Calculated properties

compound & space group & case & functional & first inflection point of the Be K-edge with a full core hole [eV] & energy of the first absorption maximum at the beryllium K edge in the full-core-hole (FCH) approximation [eV] & cross-section σ at the first beryllium K-edge NEXAFS peak with a full 1s hole [Mb] & Be K-edge XANES main peak position with a full core hole [eV] \\
\hline
K$_4$BeP$_2$ & R$\bar{3}$m & element: Be, hole: whole & r2SCAN, with a whole hole & 112.5 & 112.9 & 9.500 & 112.9 \\